Calculated properties

Within r2SCAN+D4, GeSbZr (P4/nmm, tetragonal) is found to have a formation energy per atom of -0.7 eV per atom.

Within r2SCAN+rVV10, Ba2Cu6P3 (P-6m2, hexagonal) is found to have a net magnetization of 0.0 μB/atom.

O12P2SScTa (100) (Cc, monoclinic) was studied in r2SCAN meta-GGA (remark: may be polar), where its surface energy σ equals 1.0 J m-2.

FeB-type HfSi (Pnma, orthorhombic) was studied in r2SCAN+rVV10, where its theoretical density equals 10.21 g cm⁻³, its energy relative to competing phases equals -85 meV atom⁻¹, its atomisation energy per atom equals 6.63 eV per atom and its N(EF) equals 0.19 per eV per atom. When it is measured, the density is 10.28 g/cm³ (X-ray).

BaSn3O4 (P-62c) (carriers: holes) was studied in PBEsol, with HSE06's band energies, where its acoustic scattering fraction of the p-type resistivity ρac/ρ (nearest 5%) equals 5 % and its m*_DOS,h (HSE06 bands) equals 1.72 mₑ.

Within HSE06 hybrid DFT, Al2Te2Se (Imm2) is found to have a calculated band gap of 2.7 eV.

Within vdW-DF3-opt2, monoclinic NbTe2 (C2/m) is found to have a theoretical density of 7.40 g cm⁻³, an energy relative to competing phases of -51 meV atom⁻¹ and a N(EF) of 0.40 per eV per atom. When it is measured, the density is 7.6 g/cm³.

Ag2In2S5Zn (C222_1, orthorhombic) was studied in r2SCAN meta-GGA, where its formation energy per atom equals -0.6 eV per atom.

Within Boltzmann equation in r2SCAN, with Cs's mass set to 23, Cs4FeGa3S8 (P1, triclinic) (temperature: 300, mass of: Cs, mass: 23.0) is found to have an average phonon linewidth-to-frequency ratio at 300 K from the r2SCAN Boltzmann transport equation with the mass of one element modified of 4.40 %, an off-diagonal share of the phonon thermal conductivity at 300 K from r2SCAN Boltzmann transport with one atomic species assigned a different mass of 14.00 %, a Γ_4ph/Γ_total of heat-carrying phonons at 300 K (r2SCAN, BTE, mass of one element changed) of 18.0 % and a mean free path above which phonons carry half of the heat at 300 K (Boltzmann transport equation, r²SCAN, altered mass for one element) of 6.9 nm.

The (10-11) surface of Au3In2 (P-3m1) was studied in r2SCAN+rVV10, where its surface energy σ equals 1.1 J m-2.

Within r2SCAN+U, scheelite-type MoO4Sr (I4_1/a, tetragonal) is found to have a G-modulus of 36 GPa and a tensile modulus of 92 GPa. In experiments on it, the shear modulus is 33 GPa and the Young's modulus is 87 GPa.

MgS3Sc2 (Immm, orthorhombic) was studied in r2SCAN meta-GGA, where its G-modulus equals 59 GPa and its tensile modulus equals 147 GPa.

Se4SnZr (P2/m, monoclinic) was studied in HSE06 hybrid DFT, where its calculated smallest valence-to-conduction band separation at the same k-point equals 0.96 eV, its theoretical density equals 5.00 g cm⁻³ and its energy relative to competing phases equals 60 meV atom⁻¹.

HgTe3Zn2 (Imm2, orthorhombic) was studied in r2SCAN+rVV10, where its G-modulus equals 21 GPa and its tensile modulus equals 54 GPa.

Within HSE06 hybrid DFT, perovskite BiO3Sr is found to have a calculated band gap of 1.2 eV.

Within r2SCAN meta-GGA, GeMgYb (112) (Pnma, orthorhombic) is found to have an electron work function of 3.7 eV.